harmonic transition-state theory on r²SCAN+rVV10//rev-vdW-DF2 gives the dissociation of adsorbed HCOOH into adsorbed CHOH and O on Br-precovered Mo(110) (5.3 Br atoms per nm²) (in-plane cell area 1.12 nm²) (remark: the same calculation in rev-vdW-DF2 missed its lab check on clean surfaces' barriers; the layer rearranges into a higher form than its reference, and a lower one may exist; the barrier may be too high, as the path starts above the reactants' lowest state) a decadic logarithm of the forward rate coefficient in s⁻¹ at 200 °C of 8.8, a decadic logarithm of the forward rate coefficient in s⁻¹ at 300 °C of 9.6 and a decadic logarithm of the forward rate coefficient in s⁻¹ at 400 °C of 10.1.
harmonic transition-state theory on r²SCAN+rVV10//rev-vdW-DF2 gives the reaction Rh(EtCp)* → Rh(cyclo[C(CHCH3)CHCHCHCH])* + H* on Rh(211) (remark: the same calculation in rev-vdW-DF2 missed its lab check on barriers; the slab's lower magnetic state isn't used) a decadic logarithm of the forward rate coefficient in s⁻¹ at 200 °C of 8.2, a decadic logarithm of the forward rate coefficient in s⁻¹ at 300 °C of 9.0, a decadic logarithm of the forward rate coefficient in s⁻¹ at 400 °C of 9.6 and a log10 of the reverse rate constant in s⁻¹ at 300 °C, per site at unit coverages of 4.3.
harmonic transition-state theory on r²SCAN+rVV10//rev-vdW-DF2 predicts that the reaction RuO(PhEt)* → Ru(PhEt)* + O* on Ru(10-15) (PhEt: ethylbenzene) (remark: the same calculation in rev-vdW-DF2 missed its lab check on barriers; the barrier may be too low, as DFT didn't follow the whole path) has a decadic logarithm of the forward rate coefficient in s⁻¹ at 200 °C of 11.2, a decadic logarithm of the forward rate coefficient in s⁻¹ at 300 °C of 11.5, a decadic logarithm of the forward rate coefficient in s⁻¹ at 400 °C of 11.7 and a log10 of the reverse rate constant in s⁻¹ at 300 °C, per site at unit coverages of 5.1.
harmonic transition-state theory on optB88-vdW//rev-vdW-DF2 gives the reaction CHCH2CCCHCHC* + O* → CHCHCCCHCHC* + OH* on Ir(211) (remark: the same calculation in rev-vdW-DF2 missed its lab check on barriers) a log10 of the forward rate constant in site⁻¹ s⁻¹ at 200 °C and unit coverages of 3.7, a log10 of the forward rate constant in site⁻¹ s⁻¹ at 300 °C and unit coverages of 5.3, a log10 of the forward rate constant in site⁻¹ s⁻¹ at 400 °C and unit coverages of 6.4 and a log10 of the reverse rate constant in s⁻¹ at 300 °C, per site at unit coverages of 3.7.